Simulation summary

Within r²SCAN with HSE06 band edges, S-site I in cubic zinc sulphide (remark: this method missed its lab check) is found to have a highest stable charge q of 1 e and a lowest stable charge state of 0.00 e. Within RPBE on r²SCAN geometries, Zr diffusion via vacancies in ruthenium aluminide [Pm$\bar{3}$m] (substitutional on the Al site, paired with V_Al) (remark: not checked against measurements; a structure wasn't relaxed in its final electronic state; the vacancy wasn't relaxed in its final electronic state; in the lowest pair an atom of Ru has filled the Al vacancy and left its own site empty) is found to have a solute–vacancy binding energy (positive = attractive) of 0.12 eV. Within optB88-vdW//rev-vdW-DF2, H transfer to the surface (SiH$_4$* → SiH$_3$* + H*) on the Si-terminated NbSi$_2$(10$\bar{1}$2) slab with a preadsorbed Nb layer of 16.9 atoms nm⁻² (1.53 nm² surface supercell) (remark: the same calculation in rev-vdW-DF2 missed its lab check on clean surfaces' barriers; the surface itself rearranges; the layer rearranges into a lower form than its reference; an adsorbed state may be short-lived; it may split as it lands; counts from the reactant's rearranged layer; the layer is metastable) is found to have an activation barrier relative to the adsorbed reactant of 0.01 eV. Al(CH3)2 adsorbed on Al/Cu-terminated θ-CuAl2(101) was studied in rev-vdW-DF2 (remark: this method missed its lab check), where its formation energy, ΔE$_{form}$, using solid Al, CH$_4$ gas and H$_2$ gas as references equals 0.56 eV. Within r²SCAN with semicore states, an O atom (bonded to 2 Ga and 2 Zn at 1.86 to 2.24 Å) in amorphous Ga-Zn mixed oxide with a molar Ga-to-Zn ratio of 2:1 (defect-free, melt-quenched sample 3) (remark: such values missed their lab check; a learned potential made the glass) is found to have a ¹⁷O C_Q of 3.42 MHz. Within DD-r²SCAN, Sn on Ga's site next to a vacancy of Zn in InGaZnO4 [P2/m] (with its cations ordered, net spin 1 μB at charge +2 and 0 μB at charge +1) (remark: one charge is never the lowest (negative U)) is found to have a mass-weighted lattice relaxation ΔQ between the +2 and +1 charge states of 3.19 amu^½ Å and a largest atomic displacement between the +2 and +1 charge states of 0.29 angstrom. Ge–Ge bond breaking in Ge(OGeH$_3$)$_2$(GeH$_3$)–GeH$_3$ by HF$_2$⁻ in aqueous medium, a molecular model of germanium covered by its native oxide (explicit solvation by 3 extra waters, 1 molar etchant, direct channel, not via an adduct) was studied in PBE0-D3(BJ)/SMD//B3LYP-D4 (remark: this method missed its lab check; no saddle was found, so a constrained structure stands in for it), where its TS1 Gibbs energy minus the sum of the isolated reactant Gibbs energies (Ge-F formation, Ge-Ge scission, T = 25 °C) equals 119.5 kJ/mol. A C atom (in C6H15O6Si; bonded to 2 H, O and C; one of 2 alike) of the adsorbed product of the step O-Si(OEt)3* + O3 → O-Si(OEt)2(OCHMe-OOOH)* (earlier: Si(OEt)4 binds at O-H and loses OEt as EtOH) on α-cristobalite SiO$_2$(101) with 4.9 Q³ silanols/nm² (adsorption density 0.61 nm⁻²) was studied in PBEsol ΔSCF on r²SCAN+rVV10 geometries (remark: its lab check passed, but had no case like this; the product may have lower forms), where its E$_B$(C 1s) (adsorbate-free surface E$_{vac}$ = 0, calibrated to one experimental line) equals 292.32 eV. An O atom (bonded to 3 In and 1 Zn; to 4 In without the defect; 2.86 Å from the defect) at interstitial H (charge +1; as a hydroxyl; nearest metals Zn at 2.3 Å, In at 2.7 Å, Zn at 2.8 Å, In at 2.9 Å and Zn at 3.0 Å) in amorphous In-Zn mixed oxide with a molar In-to-Zn ratio of 1:2 was studied in LAK on r²SCAN geometries (remark: such values missed their lab check; a learned potential made the glass; includes a lasting rearrangement of the glass), where its ¹⁷O C_Q equals 2.64 MHz. N diffusion into the Mo(111) surface (most weakly bound N adatom at a coverage of 9.7 atoms/nm² (5 per cell), the rest remaining adsorbed, from its most stable surface site to its most stable subsurface site within 2.15 Å of the surface) was studied in RPBE on rescaled rev-vdW-DF2 geometries (remark: not checked against measurements; the layer reconstructs the surface, and other reconstructions may be lower; a whole plane shifted sideways, so it may depend on the slab's size; the saddle leads to a state with another adatom moved), where its overall classical barrier height (ZPE excluded) equals 2.21 eV. Within rev-vdW-DF2, the reaction Ni(tmeda)Cl* + Al(C2H5)3Cl* → Ni(tmeda)(C2H5)Cl* + Al(C2H5)2Cl* on Al-terminated NiAl(100) (tmeda: tetramethylethylenediamine) (remark: this method missed its lab check; close to its periodic image, so may depend on the cell's size; a much lower path may exist; only an estimate, as no saddle converged; further bonds break past the saddle) is found to have a barrier height from the separately adsorbed reactants of 2.68 eV. The reaction N-H* + GeF4 → N-GeF3* + HF (first ligand exchange) on β-Si$_3$N$_4$(0001) with respective NH$_2$ and NH surface densities of 6.0 and 6.0 nm⁻² (1.50 nm² surface cell) was studied in transition-state theory on HSE06-D3(BJ)//r²SCAN+rVV10 with a CCSD(T) cluster correction (remark: r2SCAN+rVV10 missed its lab check on barriers), where its log_10 r for barrier crossing from the gas phase (r in s⁻¹ per unoccupied site, p = 1 Torr, T = 300 °C) equals 4.1, its log_10 r for barrier crossing from the gas phase (r in s⁻¹ per unoccupied site, p = 1 Torr, T = 400 °C) equals 3.7, its decadic logarithm of the unimolecular rate constant (s⁻¹) for reaction of the adsorbed complex at 100 °C equals 0.9, its decadic logarithm of the unimolecular rate constant (s⁻¹) for reaction of the adsorbed complex at 200 °C equals 3.5, its decadic logarithm of the unimolecular rate constant (s⁻¹) for reaction of the adsorbed complex at 300 °C equals 5.2 and its decadic logarithm of the unimolecular rate constant (s⁻¹) for reaction of the adsorbed complex at 400 °C equals 6.4. Within r²SCAN, an In atom (with a share of the trapped electrons; neighbours O at 2.13, 2.16, 2.19, 2.35 and 2.37 Å; nearest metal In at 3.14 Å; 1.92 Å from the defect) at an O vacancy (charge 0; the missing O was bonded to 4 In; nearest metals In at 1.7 Å, In at 1.9 Å, In at 2.3 Å, In at 2.4 Å and Ga at 3.5 Å) in amorphous In-Ga mixed oxide with a molar In-to-Ga ratio of 2:1 (remark: not checked against measurements; a learned potential made the glass; it may ionize in a larger cell; with the core hole its sign may differ) is found to have an In 1s BE shift (initial state only) vs. mean In BE of the defect-free film of 0.26 eV and an initial-state ΔBE(In 1s) vs. the same atom without the defect of 0.33 eV. a free-standing (001)-cut membrane of rutile-structured TiO$_2$ (P42/mnm) comprising 10 cationic layers (2×2 supercell, 8 HF adsorbed on each surface per 84 Å² cell) was studied in LDA on r²SCAN+rVV10 geometries (remark: not checked against measurements; sensitive to the arrangement of H), where its absolute value of the vacuum-level discontinuity across the film equals 0.03 eV. An In atom (bonded to 5 O; to 6 O without the defect; 2.44 Å from the defect) at an O vacancy (charge 0; the missing O was bonded to 1 In, 1 Ga and 2 Zn; nearest metals Ga at 1.3 Å, Zn at 1.8 Å, Zn at 1.9 Å, In at 2.4 Å and In at 3.3 Å) in amorphous In-Ga-Zn-O (In:Ga:Zn = 2:3:1) was studied in LAK on r²SCAN geometries (remark: such values missed their lab check, which had only other elements; a learned potential made the glass; the sign means little, as η is near 1), where its nuclear quadrupole interaction constant C_Q(¹¹⁵In) equals -344 MHz. RuCp2 adsorbed on bare WC(0001), ending in W (coverage 1.14 per nm², intact) was studied in r²SCAN+rVV10 (remark: partly dissociated, with a bond stretched by over 18%), where its surface deformation energy equals 0.38 eV, its adsorbate contribution to the deformation energy equals 8.92 eV, its interaction energy of the deformed adsorbate and surface equals -12.73 eV and its nonlocal dispersion contribution to the adsorption energy equals -1.18 eV.